With PBEsol ΔSCF on r2SCAN geometries, we obtain for a defect pair of a titanium-on-zirconium substitution and a nitrogen-on-oxygen substitution in monoclinic zirconia (P21/c) (charge -1, on the O site with 4 Zr at 2.15 to 2.27 Å, atom: N with 1 Ti at 1.94 Å and 3 Zr at 2.17 to 2.29 Å, part of the defect) (remark: such values missed their lab check) a N 1s XPS chemical shift vs. N on the O site (q = -1) of 0.15 eV.
With r2SCAN ΔSCF on r2SCAN+rVV10 geometries, we obtain for an N atom (in C9H17N2O3Ti; bonded to 2 C and Ti; one of 2 alike) of the adsorbed product of the step O-Ti(C5H5)(NMe2)2* + O3 → O-Ti(NMe2)2(C5H5O3)* (earlier: TiCp(NMe2)3 binds at O-H and loses NMe2 as HNMe2) on silanol-terminated SiO2 (α-cristobalite, (101) face) with 4.9 single ≡Si–OH sites per nm² (areal coverage of 0.61 per square nanometer) (remark: not checked against measurements; the product may have lower forms) a core-level N 1s binding-energy shift (relative to N bonded to 2 C and Ti in gaseous TiCp(NMe2)3) of 0.98 eV, an initial-state part of the N 1s shift (relative to N bonded to 2 C and Ti in gaseous TiCp(NMe2)3) of 1.49 eV and a final-state (screening) part of the N 1s shift (relative to N bonded to 2 C and Ti in gaseous TiCp(NMe2)3) of -0.51 eV.